Computed values

| compound | symmetry | system | functional | remark | result |
|---|---|---|---|---|---|
| KWO3 | Pm-3m | - | r2SCAN+U | - | shear modulus 125 GPa; Young's modulus E 313 GPa |
| Sr3Cu2F12 | Ia-3d | - | r2SCAN, for its lowest face | - | γ_s 0.47 J/m^2; surface IP 8.12 eV |
| Al6Pt5O12 | P-62m, no. 189 | - | r2SCAN | - | bulk modulus B 202 GPa |
| Tc2VGe | Fm-3m, no. 225 | - | r2SCAN+rVV10 | - | bulk modulus B 271 GPa |
| TiNbO7P | P21, no. 4 | - | r2SCAN | - | shear modulus 75 GPa; Young's modulus E 185 GPa |
| PtPd5Sb2 | Pbam, no. 55 | - | PBEsol | - | magnetic moment 0.00 μB/atom |
| Th6BeSr6F30 | R-3, no. 148 | (21-31) slab | r2SCAN+rVV10 | - | surface formation energy 0.93 J/m^2 |
| Hf2Ti2N3 | R-3m | - | r2SCAN | - | crystal density 9.75 g/cm^3; energy relative to competing phases 53 meV atom⁻¹; cohesive energy of the solid 6.90 eV/atom; electronic density of states at the Fermi level N(E_F) 0.34 per eV per atom |
| L12 SnPt3 | Pm-3m, no. 221 | (111) slab | PET-MAD, on structures that it relaxed and DFT didn't | on (111), with the saddle 0.67 eV below the gas | energy barrier for dissociating gaseous H2S on the surface from a machine learning force field (MLFF), with structures optimised by the same model 0.00 eV |
| Mn5GeSi2 | Cmcm, no. 63 | (110) slab | r2SCAN | - | surface formation energy 1.74 J/m^2 |
| TiCs4SiAs4 | I222, no. 23 | - | the study of doping limits (r2SCAN+rVV10, against HSE06's band edges) | - | depth of the n-type pinning level below the bottom of the conduction band -0.28 eV |
| Ca2PbZrO6 | P21/c | - | r2SCAN | - | magnetic moment 0.00 μB/atom |